DFT results

1. tetragonal InAu4Sc5 in P4/mmm, no. 123: r²SCAN average volume of scandium atoms by Bader partitioning 11.4 Å^3, average volume of gold atoms by Bader partitioning 28.1 Å^3, average volume of indium atoms by Bader partitioning 30.6 Å^3
2. orthorhombic MnCaN3 in Cmcm, no. 63: r²SCAN 3d-projected local density of states at the Fermi level per eV per calcium atom 0.074, 3d-projected local density of states at the Fermi level per eV per manganese atom 0.64, 2p-projected local density of states at the Fermi level per eV per nitrogen atom 0.21
3. triclinic Ti13Te24 in P-1, no. 2: r2SCAN+rVV10 D(EF) 0.51 per eV per atom
4. rhombohedral ZnRu2Sc4 in R-3m, no. 166: r²SCAN ρλ along the worst axis 17.2 ×10⁻¹⁶ Ω m²
5. monoclinic NaCrS2O8 in C2/m, no. 12: r2SCAN+U effective electron mass in the b direction 4.7 mₑ, electron mass 3° off the a-axis 49 mₑ
6. tetragonal InMnY2C in P4/mmm, no. 123: r²SCAN D(EF) 0.38 per eV per atom
7. Ir3Te2Se6 in R-3: r²SCAN stiffness matrix element C15 -0.1 GPa
8. orthorhombic Nb3Ti7 in Immm, no. 71: r²SCAN plasma frequency ωp 3.11 eV, Fermi-surface rms average of vF 2.30 ×10⁵ m/s, resistivity–mean free path product (ρλ) 12.8 ×10⁻¹⁶ Ω m², lowest Drude plasma frequency 3.07 eV, maximum plasma frequency 3.16 eV, best-axis ρλ 11.8 ×10⁻¹⁶ Ω m²
9. orthorhombic AgCoSe2O6 in Pna21, no. 33: r2SCAN+U E_hull 12 meV per atom, calculated density 5.41 g/cc
10. triclinic C12H8CdN2O5 in P-1, no. 2: r2SCAN+rVV10 electron effective mass for density of states calculations 4.1 mₑ, CB effective density of states at 300 K 2.1e+20 per cm³, spacing of the two lowest CBs 0.47 eV, hole mass 7.0 mₑ, DOS effective mass m*_DOS (holes) 8.0 mₑ, effective density of states at the valence band edge at 300 K 5.6e+20 per cm³
11. monoclinic C14H8Cl2N4 in P21/c, no. 14: r2SCAN+rVV10 formation energy 0.11 eV/atom
12. rhombohedral IrNiCa2 in R3m, no. 160: r2SCAN+rVV10 shortest Ni–Ir distance 2.36 Å, shortest Ca–Ir distance 2.98 Å, shortest Ca–Ni distance 2.98 Å